Compound  Symmetry  System  Method  Result
Cs₃FBr₂  P3̄m1  -  BLYP  computed Eg (direct) 4.151 eV
MgAl₂TiO₆  R3  uniaxially strained by -1.2% along [0001]  HSE06  computed E_gap 5.34 eV
HfScSi  Ima2  -  PET-OMat-S (machine-learned potential)  cell volume per atom 19.3 Å^3/atom
RbCs4AuP2  R-3m  -  HSE06  formation enthalpy -0.31 eV/atom